How well do first-principles methods describe MgAl2O4 (Pnma)?

### Bulk modulus
| source | value | notes |
|---|---|---|
| r2SCAN | 155 GPa | calculated |
| expt. | 213 GPa | calcium ferrite type, pressure derivative fixed to 4 |